With RPBE, we obtain for vulcanite CuTe (remark: on (001)) a potential of zero charge (RPBE) of -0.21 V and a double-layer capacitance (RPBE) of 12.3 μF/cm². With RPBE, we obtain for Mg₈Bi₁₅PbTe₃₂ (Cm, #8) (remark: on (001)) a potential of zero charge (RPBE) of 0.37 V and a double-layer capacitance (RPBE) of 11.4 μF/cm². With RPBE, we obtain for Heusler InMnNi₂ (remark: on (110)) a potential of zero charge (RPBE) of -0.48 V and a double-layer capacitance (RPBE) of 18.3 μF/cm². With RPBE, we obtain for Pd4S (I4/mmm) (remark: on (211)) a potential of zero charge (RPBE) of 0.06 V and a double-layer capacitance (RPBE) of 14.3 μF/cm². Calculations on SnBiTe₃ (R3m, #160) with RPBE (remark: on (0001)) yield a potential of zero charge (RPBE) of 0.15 V and a double-layer capacitance (RPBE) of 13.2 μF/cm². With RPBE, we obtain for Pd₅S (I4/m, #87) (remark: on (001)) a potential of zero charge (RPBE) of -0.01 V and a double-layer capacitance (RPBE) of 14.0 μF/cm². With RPBE, we obtain for Pd2Ir3Te9 (Cmcm) (remark: on (001)) a potential of zero charge (RPBE) of 0.18 V and a double-layer capacitance (RPBE) of 14.5 μF/cm². Calculations on BiIn (P4/nmm, #129) with RPBE (remark: on (001)) yield a potential of zero charge (RPBE) of -0.59 V and a double-layer capacitance (RPBE) of 18.7 μF/cm². With RPBE, we obtain for Cu₇Te₆ (P3̄m1, #164) (remark: on (10−12)) a potential of zero charge (RPBE) of 0.04 V and a double-layer capacitance (RPBE) of 13.1 μF/cm². With RPBE, we obtain for Bi3Sb2Br2 (R-3m) (remark: on (0001)) a potential of zero charge (RPBE) of 0.14 V and a double-layer capacitance (RPBE) of 13.3 μF/cm². With RPBE, we obtain for MnCo (Cmmm) (remark: on (010)) a potential of zero charge (RPBE) of -1.16 V and a double-layer capacitance (RPBE) of 20.1 μF/cm². Calculations on Sn₂AsTe (R3m, #160) with RPBE (remark: on (0001)) yield a potential of zero charge (RPBE) of 0.05 V and a double-layer capacitance (RPBE) of 14.4 μF/cm². With RPBE, we obtain for Cd₂Pd₅Th (I4/mmm, #139) (remark: on (001)) a potential of zero charge (RPBE) of -0.97 V and a double-layer capacitance (RPBE) of 23.5 μF/cm². Calculations on Bi₂AgTe₄ (R3̄m, #166) with RPBE (remark: on (0001)) yield a potential of zero charge (RPBE) of 0.30 V and a double-layer capacitance (RPBE) of 14.0 μF/cm². Calculations on Y8Bi5Sn3Te24 (Cm) with RPBE (remark: on (001)) yield a potential of zero charge (RPBE) of 1.12 V and a double-layer capacitance (RPBE) of 10.9 μF/cm². With RPBE, we obtain for SnBiSe₃ (P2₁/m, #11) (remark: on (001)) a potential of zero charge (RPBE) of 0.38 V and a double-layer capacitance (RPBE) of 12.6 μF/cm². Calculations on Nb₂TiS₆ (P3̄m1, #164) with RPBE (remark: on (0001)) yield a potential of zero charge (RPBE) of 1.32 V and a double-layer capacitance (RPBE) of 11.0 μF/cm².